Formula & Functional & RPBE molecular adsorption energy of H$_2$ [eV] \\
\hline
rocksalt neptunium monoarsenide(100) surface & RPBE & -0.32 \\